Calculated properties

ordered Hf₀.₅Zr₀.₅O₂ in Pc, monoclinic, pair made of a carbon atom occupying an oxygen lattice site and a scandium atom occupying a hafnium lattice site (CO–ScHf), polar orthorhombic phase, Hf and Zr in alternate (001) planes, charge 0, spin 1/2, on the O site with 2 Hf and 1 Zr at a mean 2.11 Å, about C1 symmetry, nucleus: Hf with 6 O at 2.09 to 2.39 Å and 1 C at 2.23 Å, 2.23 Å from the atom with the most spin by DD-PBE0 on HSE06 geometries (remark: this charge is never the stable one; the isotropic part lacks core polarization) → isotropic ¹⁷⁷Hf hyperfine coupling a 209 MHz, axial ¹⁷⁷Hf hyperfine coupling b (A∥ = a + 2b) 16.6 MHz
monoclinic HfO₂ in P2₁/c, monoclinic, pair made of a scandium atom occupying a hafnium lattice site and a tantalum atom occupying a hafnium lattice site (ScHf–TaHf), charge +1, spin 1/2, about C1 symmetry, nucleus: Hf with 7 O at 2.04 to 2.21 Å, 2.14 Å from the atom with the most spin by DD-PBE0 on HSE06 geometries (remark: the isotropic part lacks core polarization) → isotropic ¹⁷⁷Hf hyperfine coupling a -18.4 MHz, axial ¹⁷⁷Hf hyperfine coupling b (A∥ = a + 2b) -0.77 MHz
θ-Al2O3 in C2/m, Hf on Al's site next to Si on Al's site, charge +1, spin 1/2, on the Al site with 4 O at a mean 1.77 Å and the Al site with 6 O at a mean 1.93 Å, about Cs symmetry, nucleus: Hf with 6 O at 2.03 to 2.25 Å, part of the defect and with the most spin by HSE06 (remark: hardly checked against measurements for such a metal; this charge is never the stable one; the orbital term is left out, and may be large; the isotropic part lacks core polarization) → isotropic ¹⁷⁷Hf hyperfine coupling a 232 MHz, axial ¹⁷⁷Hf hyperfine coupling b (A∥ = a + 2b) -11.1 MHz
zircon-type HfSiO₄, pair made of an yttrium atom occupying a hafnium lattice site and an oxygen vacancy defect (YHf–VO), charge 0, spin 1/2, about Cs symmetry, nucleus: Hf with 8 O at 2.09 to 2.27 Å, 3.64 Å from the atom with the most spin by DD-PBE0 on HSE06 geometries (remark: this charge is never the stable one; the isotropic part lacks core polarization) → isotropic ¹⁷⁷Hf hyperfine coupling a 24.5 MHz, axial ¹⁷⁷Hf hyperfine coupling b (A∥ = a + 2b) 2.04 MHz
β-Si3N4 in P63/m, Hf on Si's site next to O on N's site, charge 0, spin 1/2, on the N site with 3 Si at a mean 1.73 Å, about Cs symmetry, nucleus: Hf with 4 N at 1.99 to 2.61 Å and 1 O at 2.08 Å, part of the defect and with the most spin by HSE06 (remark: hardly checked against measurements for such a metal; this charge is never the stable one; the orbital term is left out, and may be large; the isotropic part lacks core polarization) → isotropic ¹⁷⁷Hf hyperfine coupling a -3.29 MHz, axial ¹⁷⁷Hf hyperfine coupling b (A∥ = a + 2b) 12.8 MHz